DFT results

Compound	Case	Functional	Minimum non-bonding separation of adsorbate C from surface B [Å]
MgCp2 adsorbed on a free monolayer of h-BN	coverage 0.74 per nm², intact	r2SCAN+rVV10	3.21